Computed values

When the reaction N2H4* → NH2NH* + H* on Ir(211) precovered with 1.6 (Cp) per nm² (1.82 nm² cell) is calculated with harmonic transition-state theory on RPBE//rev-vdW-DF2 (remark: any barrier to entering the layer is left out), the log10 of the probability of reaction per impinging gas molecule at 300 °C, provided the layer does not block it is -2.9. When the reaction O-Pd(acac)* + N2H4 → O-Pd(NHNH2)* + Hacac (co-reactant's ligand exchange; following O-H* + Pd(acac)2 → O-Pd(acac)* + Hacac; the grafted Pd is bonded to one O and one OH of the surface) on α-cristobalite SiO2(101) with 4.9 single silanols per nm² (1.63 nm² cell) is calculated with HSE06-D3(BJ)//r2SCAN+rVV10 (remark: r2SCAN+rVV10 missed its lab check on barriers; a barrierless path may exist), the reaction barrier with respect to the adsorbed initial state is 1.61 eV, the barrier height measured from the separated reactants is -0.11 eV and the backward activation energy from the adsorbed product complex is 0.00 eV. We ran HSE06 on r2SCAN geometries on a Ga atom (bonded to 4 O at 1.77 to 1.86 Å) in a-InGaO (In:Ga = 1:5) (melt-quench model no. 6, without defects) (remark: such values missed their lab check; a learned potential made the glass) and found that its ⁷¹Ga NMR quadrupolar coupling parameter C_Q is -15.9 MHz. We ran r2SCAN+rVV10 on the etch step (*N)2(*NH)SiCl + HF(g) → (*N)(*NH)SiClF + *NH (HF breaking the Si-N back bond (to *N)) on β-Si3N4(0001) with 6.0 Cl and 6.0 NH per nm² (1.50 nm² cell) (remark: charges from the smooth valence density) and found that its summed Bader partial charge of the atoms supplied by the gas (after reaction, before product desorption) is -0.39 e. We ran HISS + one-dimensional multiphonon theory with HSE06 coupling on substitutional Mn on the Si site (MnSi) in 3C-SiC (F-43m) (net magnetization 2 μB (q = +1), 3 μB (q = 0)) (remark: from an extrapolated curve; other routes probably dominate; such values missed their lab check badly, and real capture can be far faster) and found that its electron capture cross-section σn at room temperature via direct multiphonon emission, defect charge q = +1 before capture is 1.4e-19 cm². We ran DFT (PBEsol) on a perovskite SrZrO3 supercell of 8 formula units with 1 Zr replaced by Zn and 1 O removed (lowest-energy configuration found, zero stress, space group P1, pseudocubic axes with a ≤ b ≤ c) (remark: not checked against measurements; the cell is polar, so this may be a frozen ferroelectric's response; includes local shifts around the defects) and found that its ionic contribution to the polarization based on formal charges is 4.9 μC/cm2. We ran HSE06 hybrid DFT on substitutional Pt on the Al site (PtAl) in B3 AlP and found that its nearest-neighbor Pt-P distance (charge state -2) is 2.34 Å and its Pt off-site displacement, q = -2 is 0.09 Å. When InAs:Y (F-43m, N_Y = 2.8×10²⁰ cm⁻³, 1.56% of In sites) (neutral dopants in a periodic supercell, lattice constants fixed at the undoped r2SCAN+rVV10 values, without SOC) is calculated with TASK on r2SCAN geometries (remark: not checked against measurements), the impurity potential seen by electrons 1.25 eV from EC at a crystal momentum transfer of 0.45 Å⁻¹ (rms matrix element × V_cell) is 120 eV Å³. We ran r2SCAN ΔSCF on r2SCAN+rVV10 geometries on an F atom (no bond to the surface; accepting 3 H bonds from N) of reacted hexafluorobutadiene (split into C4HF5 (with H from the slab, on N) and F (with no bond to the surface)) on AlN(0001) with 75% NH2 and 25% NH3 on the top-layer Al sites (adsorption density 1.00 nm⁻²) (remark: not checked against measurements; the slab has an unscreened polarization field; other products may be lower) and found that its F 1s core-level shift vs. gas-phase C4F6 (F bonded to C, F–C bond length 1.35 Å) is -7.40 eV, its initial-state part of the F 1s shift (relative to F bonded to C in gaseous C4F6, F-C 1.35 Å) is -5.74 eV and its final-state (screening) part of the F 1s shift (relative to F bonded to C in gaseous C4F6, F-C 1.35 Å) is -1.66 eV. When a C atom (in C11H19O2; bonded to O and 2 C; one of 2 alike) of reacted 2,2,6,6-tetramethyl-3,5-heptanedione (enol) (split into C11H19O2 (on Cu) and H (on O)) on Cu2O(111) (clean surface) (adsorption density 0.81 nm⁻²) is calculated with HSE06 ΔSCF on r2SCAN+rVV10 geometries (remark: its lab check passed, but had no case like this; another termination may be more stable; the surface is metastable, as it has a lower form; includes a rearrangement of the slab; other products may be lower; less sure, as electrons probably drifted into a level that the hole pulls down), the C 1s core ionization energy (relative to the vacuum level of the surface with no adsorbate, calibrated using one experimental peak) is 291.90 eV. We ran DD-RSH-CAM on substitutional Pd on the Ga site (PdGa) in Ga3AlP4 (P-43m) (chemically ordered alloy) and found that its zero-phonon line energy E_ZPL for capture of an electron by the defect with charge 0 is 1.31 eV, its reorganisation energy λ for electron capture by a centre of charge 0 is 0.20 eV, its average vibrational quantum for electron capture by a centre of charge 0 is 30 meV, its HR factor S, lower limit (e⁻ capture, charge state 0) is 6.9, its classical nonradiative multiphonon (NMP) barrier for electron capture in charge state 0 is 1.51 eV and its luminescence band maximum for radiative capture of an electron by the defect with charge 0 is 1.11 eV. We ran r2SCAN-D4//ωB97X-D3(BJ) on the gas-phase reaction WO2Cl2 + CH3CH(CH3)OH → WO2(CH3CH(CH3)O)Cl + HCl (remark: the same calculation in ωB97M-V missed its lab check on transition metals' reaction enthalpies) and found that its enthalpy of reaction at 298 K is -10.1 kJ/mol. When the removal of one surface atom as H2O(g) on surface-hydroxylated hexagonal La2O3(0001) with a rearranged, OH-bearing structure, after adsorption of 3.3 × 10¹⁴ HF molecules/cm² (1.20 nm² surface cell) is calculated with rev-vdW-DF2//r2SCAN+rVV10 (remark: not checked against measurements; a rebuilt layer, which a real surface needn't reach; an upper bound), the ΔE_rem (minimum over sites found, any ligands supplied by the surface) is 1.38 eV. When the elementary step SiH2I2* → SiHI2* + H* at the Si/Ti-terminated (0001) surface of Ti5Si3 is calculated with r2SCAN+rVV10//rev-vdW-DF2 (remark: the same calculation in rev-vdW-DF2 missed its lab check; run without spin, with rev-vdW-DF2's change with spin added; the program warned about an electronic state; an adsorbate has partly split; the barrier may be too low, as DFT didn't follow the whole path; it probably has a faster way to split), the energy barrier for the surface reaction from the adsorbed initial state is 0.47 eV. We ran RPBE//rev-vdW-DF2 on N adatom on Ru(0001) at an hfac precoverage of 1.3×10¹⁴ cm⁻² (1.59 nm² cell, hfac: hexafluoroacetylacetonate) (remark: the same calculation in rev-vdW-DF2 missed its lab check on clean surfaces; the clean surface's cell may differ in width) and found that its change in E_ads with respect to the pristine surface (positive = less strongly bound) is -0.05 eV. We ran optB86b-vdW on r2SCAN geometries on vacancy-assisted vanadium migration in OsAl (Pm-3m) (substituting for Al, as a complex with a vacant Al site) (remark: not checked against measurements; a lower, disordered structure isn't counted; activation energies built on it missed their lab check) and found that its migration energy for three-dimensional diffusion is 4.42 eV and its maximum saddle-point energy of the dopant-moving jumps, with the lowest dopant–vacancy pair as zero is 4.42 eV.